DFT-PBEsol predicts that Au substituting for Ge in Hf2Ge (I4/mcm) (1 in 8) has a substitution energy E_sub of 1.52 eV. DFT-HSE06 gives P substituting for N in Ta3Zn2N (P4132) (1 in 4) (remark: doubtful: it includes the strain energy of another functional's geometry) a substitution energy E_sub of 2.18 eV. mBEEF predicts that Ir substituting for Pd in ZrPd2O6 (P-31m) (1 in 6) (remark: doubtful: it includes the strain energy of another functional's geometry) has a substitution energy E_sub of 0.13 eV. DFT-r2SCAN gives Ni substituting for Pt (site 2 of 4) in CaY3Pt8 (P3m1) (1 in 24) a substitution energy E_sub of 0.81 eV. DFT-r2SCAN gives W substituting for Nb in Ta5Nb2MoC8 (C2/m) (1 in 4) a substitution energy E_sub of 1.81 eV. DFT-HSE06 predicts that a Fe_Pd center (site 1 of 2) in YPd4Au3 (Pmma) (substitution level 1/16) (remark: doubtful: it includes the strain energy of another functional's geometry) has a substitution energy E_sub of 0.81 eV. DFT-PBEsol gives Ta substituting for Ga in hexagonal YGaO3 (P63cm) (1 in 6) a substitution energy E_sub of -0.65 eV. WC gives an As_In center in AgInSe2 (R-3m) (substitution level 1/7) (remark: doubtful: it includes the strain energy of another functional's geometry) a substitution energy E_sub of 0.79 eV. rVV10 predicts that V substituting for W in WMoS2Se2 (Pmn21) (1 in 4) has a substitution energy E_sub of -0.31 eV. DFT-r2SCAN gives a Cu_Si center in X1-Lu2SiO5 (substitution level 1/4) a substitution energy E_sub of 9.74 eV. vdW-DF-C09 predicts that a Ta_W center in Sr2CaWN4 (Pmn2_1) (substitution level 1/4) (remark: doubtful: it includes the strain energy of another functional's geometry) has a substitution energy E_sub of 0.54 eV. DFT-PBEsol predicts that an In_Cd center (site 1 of 3) in ordered Cd0.75Zn0.25Te (Pm) (substitution level 1/12) (remark: doubtful) has a substitution energy E_sub of 0.87 eV.